DFT results

PBEsol predicts that RbCO (I4/mmm) has a CBM effective mass of 0.61 m₀.

vdW-DF2 gives IrTeBr (P3m1) (remark: doubtful) a CBM effective mass of 1.02 m₀.

MGGAC predicts that HfSnO4 (P-3m1) has a CBM effective mass of 0.47 m₀.

HSE06 predicts that Ga4Al3InAs6Sb2 (Cm) (+2.4% uniaxial strain along [100], other dimensions held) has a CBM effective mass of 0.08 m₀.

PBEsol+D3(BJ) predicts that C₆H₂B₂Cl₂O₄ (P-1) (at p = 4 GPa) has a CBM effective mass of 1.28 m₀.

PBEsol gives TlInB₂O₆ (R-3) (ε_biax = -3% in the (11-20) plane, all other strains zero) a CBM effective mass of 0.47 m₀.

r2SCAN gives C₈H₅ClN₄ (P-1) (ε_biax = +1% in the (001) plane) (remark: doubtful) a CBM effective mass of 3.60 m₀.

vdW-DF2 gives PbWO₄ (I4₁/amd) a CBM effective mass of 0.95 m₀.

r2SCAN+rVV10+SOC gives K₃NbSe₂Te₂ (Fmm2) a CBM effective mass of 1.00 m₀.

r2SCAN gives Cs₄RbAuO₂Te (P4/mmm) (constrained to the Cs₄RbAuO₂Se lattice) a CBM effective mass of 0.91 m₀.

LDA predicts that CH₃N₃O₂S (P-1) (under uniaxial strain of +2% in the [001] direction) has a CBM effective mass of 6.55 m₀.

HSE06+D3 gives C₂H₄N₂Se₂ (P2₁/c) (at p = 0.5 GPa) a CBM effective mass of 1.13 m₀.

MGGAC predicts that RbAgF₆ (R-3m) (remark: doubtful) has a CBM effective mass of 3.90 m₀.

EV93 predicts that C₁₆H₈N₂ (P-1) (at p = 4 GPa) has a CBM effective mass of 1.70 m₀.

SOGGA gives As₂S₂Se (R-3m) (ε_biax = -0.75% in the (0001) plane) a CBM effective mass of 0.17 m₀.

rev-vdW-DF2 gives Pb₂BiTaO₆ (C2/m) (ε_biax = -3% in the (100) plane, all other strains zero) a CBM effective mass of 0.45 m₀.